Computed values

low-density amorphous InGaZnO4 (5.24 g/cm³), O atom (neighbours Ga at 1.84 Å (which has 4 O), Ga at 1.88 Å (3 O), In at 2.07 Å (5 O); 2.97 Å from the defect) at an O vacancy (charge 0; the missing O was bonded to 1 In, 1 Ga and 1 Zn; nearest metals Ga at 1.5 Å, Zn at 1.7 Å, In at 2.3 Å, Zn at 3.0 Å and Zn at 3.2 Å), 1 eV line broadening, absolute energy scale set by the measured peak of ZnO by LAK with a full core hole on r²SCAN geometries (remark: not checked against measurements; a learned potential made the glass; the structure isn't a minimum in HSE06) => peak cross-section of the O K-edge absorption (1st of 3 peaks) 0.94 Mb, peak cross-section of the O K-edge absorption (2nd of 3 peaks) 1.01 Mb, peak cross-section of the O K-edge absorption (3rd of 3 peaks) 0.43 Mb